{"formula": "Nb2O3PdS3", "sg": "Cm, no. 8", "case": "point defect V_O^0 (site 2 of 3), cell size N_atoms = 27", "xc": "r2SCAN+D3(BJ)", "density of states N(E) averaged over approximately EF ± 0.4 eV [states/eV per atom]": 0.138}
{"formula": "BGaSb2", "sg": "R3m, no. 160", "case": "point defect V_Ga^0, cell size N_atoms = 28", "xc": "GGA-PBEsol", "density of states N(E) averaged over approximately EF ± 0.4 eV [states/eV per atom]": 0.189}
{"formula": "CrB-type tantalum monoboride", "case": "point defect V_Ta^0, cell size N_atoms = 28", "xc": "r²SCAN", "density of states N(E) averaged over approximately EF ± 0.4 eV [states/eV per atom]": 0.247}
{"formula": "MoS4Zr", "sg": "P-6m2, no. 187", "case": "point defect Cl_S (next to 3 Zr), -1.6% biaxial strain in the (0001) plane, 1/16 doping", "xc": "PBE+D3(BJ)", "density of states N(E) averaged over approximately EF ± 0.4 eV [states/eV per atom]": 0.266}
{"formula": "Pt2SSe2Te", "sg": "P3m1, no. 156", "case": "point defect Br_S, 1-in-4 replacement", "xc": "LDA", "density of states N(E) averaged over approximately EF ± 0.4 eV [states/eV per atom]": 0.334}
{"formula": "nickel oxide (NiO)", "sg": "Fm-3m, no. 225", "xc": "r2SCAN+rVV10", "remark": "not the ground state", "density of states N(E) averaged over approximately EF ± 0.4 eV [states/eV per atom]": 0.036}
{"formula": "hexagonal diamond tin", "xc": "GGA-PBEsol", "density of states N(E) averaged over approximately EF ± 0.4 eV [states/eV per atom]": 0.108}
{"formula": "Cu3Au-type CdPt3", "xc": "optB88-vdW", "density of states N(E) averaged over approximately EF ± 0.4 eV [states/eV per atom]": 0.811}
{"formula": "C3GeSi4", "sg": "P-43m, no. 215", "xc": "vdW-DF-cx", "remark": "doubtful", "density of states N(E) averaged over approximately EF ± 0.4 eV [states/eV per atom]": 0.112}
{"formula": "Ge3Si2Sn", "sg": "P3m1, no. 156", "case": "point defect O_i^0, cell size N_atoms = 24", "xc": "r²SCAN", "density of states N(E) averaged over approximately EF ± 0.4 eV [states/eV per atom]": 0.045}
{"formula": "rutile ruthenium dioxide", "case": "point defect V_Ru^0, biaxial ε∥ = +1% on (001), 24 atoms/cell", "xc": "GGA-PBEsol", "density of states N(E) averaged over approximately EF ± 0.4 eV [states/eV per atom]": 0.541}
{"formula": "TiPt3Si3Ge", "sg": "Pm", "xc": "GGA-PBE", "density of states N(E) averaged over approximately EF ± 0.4 eV [states/eV per atom]": 0.494}
{"formula": "Ga4Ti5", "sg": "P63/mcm, no. 193", "xc": "r2SCAN+SOC", "remark": "doubtful: the average over energy may be far from the value at the Fermi level itself, and can even change the other way", "density of states N(E) averaged over approximately EF ± 0.4 eV [states/eV per atom]": 0.986}
{"formula": "ordered Zr0.5Ti0.5Si2", "sg": "F222, no. 22", "case": "point defect Ta_Zr, 1-in-6 replacement", "xc": "GGA-PBE", "density of states N(E) averaged over approximately EF ± 0.4 eV [states/eV per atom]": 0.335}
{"formula": "A15 niobium-tin", "xc": "GGA-PBEsol", "density of states N(E) averaged over approximately EF ± 0.4 eV [states/eV per atom]": 1.181, "ω_max(Γ) of the simulation cell [1/cm]": 205.8}
{"formula": "RuIrSi4", "sg": "P4/mmm", "xc": "r²SCAN", "density of states N(E) averaged over approximately EF ± 0.4 eV [states/eV per atom]": 0.506}
{"formula": "titanium disulfide (TiS2)", "sg": "P-3m1, no. 164", "xc": "GFN1-xTB (tight binding)", "remark": "doubtful: it relaxed to a cell whose proportions differ from the given one's by over 8%", "density of states N(E) averaged over approximately EF ± 0.4 eV [states/eV per atom]": 0.579}
{"formula": "beta-cobalt", "case": "point defect Fe_Co, 1-in-27 replacement", "xc": "GGA-PBE", "density of states N(E) averaged over approximately EF ± 0.4 eV [states/eV per atom]": 1.131, "spin polarization near EF [%]": -59.84, "net spin magnetic moment per cell [μB]": 44.47, "maximum local spin moment [μB]": 2.485}
{"formula": "Au2Ga2In", "sg": "P63/mmc, no. 194", "case": "point defect V_In^0, cell size N_atoms = 30", "xc": "r²SCAN", "density of states N(E) averaged over approximately EF ± 0.4 eV [states/eV per atom]": 0.345}
{"formula": "As4MoTa", "sg": "P1, no. 1", "xc": "optB88-vdW", "density of states N(E) averaged over approximately EF ± 0.4 eV [states/eV per atom]": 0.425}
{"formula": "Cr4HfN6Ta", "sg": "P3m1, no. 156", "case": "point defect Ru_Cr (site 2 of 4), 8.33% Ru-doped", "xc": "GGA-PBE", "remark": "not the ground state", "density of states N(E) averaged over approximately EF ± 0.4 eV [states/eV per atom]": 0.565, "spin polarization near EF [%]": 25.71, "net spin magnetic moment per cell [μB]": 21.97, "maximum local spin moment [μB]": 1.814}
{"formula": "As3BGaIn", "sg": "P3m1, no. 156", "case": "point defect Ga_In^0, cell size N_atoms = 24", "xc": "AM05", "density of states N(E) averaged over approximately EF ± 0.4 eV [states/eV per atom]": 0.064}
{"formula": "ordered Sn0.5Ge0.5Sb", "sg": "R3m, no. 160", "xc": "PW91", "remark": "doubtful", "density of states N(E) averaged over approximately EF ± 0.4 eV [states/eV per atom]": 0.351}
{"formula": "TaSiC2", "sg": "P3m1", "case": "As substituting for C (next to 1 Si and 3 Ta), 1 in 16", "xc": "LDA", "density of states N(E) averaged over approximately EF ± 0.4 eV [states/eV per atom]": 0.288}
{"formula": "Co3NiSi8", "sg": "Cmmm", "xc": "AM05", "density of states N(E) averaged over approximately EF ± 0.4 eV [states/eV per atom]": 0.255}
{"formula": "TaNbS4", "sg": "P63/mmc", "case": "neutral S vacancy (next to 3 Nb), 36-atom cell", "xc": "PBE+D3(BJ)", "density of states N(E) averaged over approximately EF ± 0.4 eV [states/eV per atom]": 0.547}
{"formula": "N3NbTaV", "sg": "P-6, no. 174", "xc": "GGA-PBEsol", "remark": "doubtful", "density of states N(E) averaged over approximately EF ± 0.4 eV [states/eV per atom]": 0.215}
{"formula": "hexagonal Ag2O", "sg": "P-3m1", "case": "Hg substituting for Ag, 1 in 18", "xc": "r²SCAN", "density of states N(E) averaged over approximately EF ± 0.4 eV [states/eV per atom]": 0.497}
{"formula": "AuPZr4", "sg": "P4/mcc, no. 124", "xc": "GGA-PBE", "density of states N(E) averaged over approximately EF ± 0.4 eV [states/eV per atom]": 0.813}
{"formula": "anti-Th3P4-type Bi3La4", "case": "point defect Mg_Bi, 8.33% Mg-doped", "xc": "GGA-PBE", "density of states N(E) averaged over approximately EF ± 0.4 eV [states/eV per atom]": 1.067}
{"formula": "PtPdSi2", "sg": "P21/m", "case": "neutral Pd vacancy, 32-atom cell", "xc": "GGA-PBE", "density of states N(E) averaged over approximately EF ± 0.4 eV [states/eV per atom]": 0.255}
{"formula": "InBP2", "sg": "R3m", "xc": "r²SCAN", "density of states N(E) averaged over approximately EF ± 0.4 eV [states/eV per atom]": 0.074}